Calculated properties

cleavage of the Si–N bond of the silicon nitride cluster model Si(NH2)2(OH)-NHSiH3 by HF in aqueous solution, 4 extra explicit H2O, [etchant] = 1 M, associative pathway / ωB97M-V/C-PCM//B3LYP-D4 (remark: this method missed its lab check) / reactant-complex free energy at 25 °C, referenced to the free reactants 4.4 kJ mol⁻¹ / activation free energy from the separated reactants to the first transition state (Si–F bond formation) at 25 °C 20.9 kJ mol⁻¹ / ΔG of the first intermediate (adduct) vs. separated reactants at 25 °C -38.8 kJ mol⁻¹ / G(TS2) − G(separated reactants) for H transfer at 25 °C 19.3 kJ mol⁻¹ / free energy of intermediate 2 (an adduct) with respect to the isolated reactants at 25 °C 12.1 kJ mol⁻¹ / ΔG(separated reactants → TS3) at 25 °C with 2 H transfers in TS3 18.3 kJ mol⁻¹
the reaction IrCp(CO)2(g) + 1/2 H2(g) → Ir(s) + CpH(g) + 2 CO(g) / ωB97M(2) with measured sublimation enthalpies (remark: the same calculation in ωB97M-V missed its lab check) / enthalpy of reaction at 298 K 1.57 eV
monoclinic ZrO2 in P21/c, Sc on Zr's site next to Ti on Zr's site, charge 0, spin 1/2, about C1 symmetry, nucleus: O with 3 Zr at 2.06 to 2.23 Å, 2.59 Å from the atom with the most spin / r2SCAN on HSE06 geometries (remark: a lower, rearranged state exists) / oxygen-17 quadrupole coupling constant (QCC) -2.20 MHz / spin density integrated over the atom's Voronoi cell 0.114 electrons
amorphous 1:3:2 indium-gallium-zinc oxide, O atom (bonded to 1 In and 2 Zn; 2.68 Å from the defect) at interstitial H (charge -1; as H on metal; nearest metals Zn at 1.8 Å, In at 2.0 Å, Zn at 2.6 Å, Ga at 2.8 Å and Ga at 2.9 Å) / r2SCAN meta-GGA (remark: not checked against measurements; a learned potential made the glass; usually not the lowest form at this charge; without the cell's charged background, about 0.2 eV higher per unit of positive charge; with the core hole its sign may differ) / initial-state O 1s core-level binding energy shift relative to the O average in the defect-free film -0.28 eV / initial-state chemical shift of the O 1s XPS binding energy from the same atom's defect-free value -0.37 eV
the gas-phase dissociative ionization e⁻ + Nb(O)Et3 → Nb(O)Et2 + C2H5⁺ + 2 e⁻ / B2GP-PLYP-D3(BJ)//ωB97X-D3(BJ) (remark: not checked against measurements) / reaction threshold energy from thermochemistry at 0 K 10.83 eV
amorphous indium-gallium oxide (3:1 In:Ga), In atom (neighbours O at 2.05, 2.08, 2.12, 2.17 and 2.18 Å; nearest metal In at 3.25 Å; 2.64 Å from the defect) at an O vacancy (charge +2; the missing O was bonded to 4 In; nearest metals In at 2.5 Å, In at 2.6 Å, In at 2.7 Å, In at 2.8 Å and Ga at 2.9 Å) / LAK on r2SCAN geometries (remark: such values missed their lab check, which had only other elements; a learned potential made the glass; the sign means little, as η is near 1) / ¹¹⁵In NMR quadrupolar coupling parameter C_Q 156 MHz / EFG asymmetry parameter η 0.98
clean AlAs(001)-c(4×4)β surface, reaction H2(g) → H* + H* (dissociative adsorption) at the two atoms of one dimer (bare As and bare As), central dimer of the block, 1.28 nm² surface cell / transition-state theory on HSE06-D3(BJ)//r2SCAN+rVV10 (remark: r2SCAN+rVV10 missed its lab check on barriers) / log₁₀ of the rate of crossing the barrier from the gas, per free site, in s⁻¹, at p = 1 Torr and T = 400 °C -11.4 / log₁₀ of the rate of crossing the barrier from the gas, per free site, in s⁻¹, at p = 1 Torr and T = 550 °C -8.6 / log₁₀ of the rate of crossing the barrier from the gas, per free site, in s⁻¹, at p = 1 Torr and T = 700 °C -6.6
clean anatase TiO2(101) surface, surface Ti atom (bonded to 5 O, and to O of the adsorbate; 0.7 Å below the adsorbate-free surface's top heavy atom) beside intact adsorbed acetone, surface concentration Γ = 0.86 nm⁻² / PBEsol ΔSCF on r2SCAN+rVV10 geometries (remark: its calibration, in a metal, may not carry over; less sure for a transition metal in a compound) / Ti 2p3/2 binding energy (referenced to the vacuum level of the adsorbate-free surface, calibrated to one measured line) 463.04 eV